Calculations on monoclinic BaCaTi2O6 in Cm, no. 8 with r2SCAN yield a formation energy of -3.4 eV per atom.
With PET-OMat-S (machine-learned potential), we obtain for triclinic La4BiAs2Te in P-1, no. 2 a formation energy of -1.4 eV per atom.
With r2SCAN, we obtain for HfTaZr2Ge2 in P4mm a formation energy of -0.4 eV per atom.
Calculations on orthorhombic Pb3SnS2Se2 in Pmm2, no. 25 with PBEsol yield a formation energy of -0.5 eV per atom.